Calculated properties

Task: estimate the HSE06+D3(BJ) result for C$_4$H$_4$GaI$_3$N$_2$ (space group P$\bar{1}$, triclinic).
Answer: computed energy band gap 3.3 eV

Q: What does DFT (PBEsol) give for IrNi$_3$Pt$_6$Al$_2$ (space group P3m1, trigonal)?
A: The computed energy band gap is 0.0 eV.

Q: What does DFT (PBEsol) give for Ti$_3$TaNb$_2$GeSi$_2$ (space group Cm, monoclinic)?
A: The computed energy band gap is 0.0 eV.

Q: What does GW (G0W0@HSE06) give for CdSnSi2O7 (space group C2)?
A: The computed energy band gap is 5.8 eV.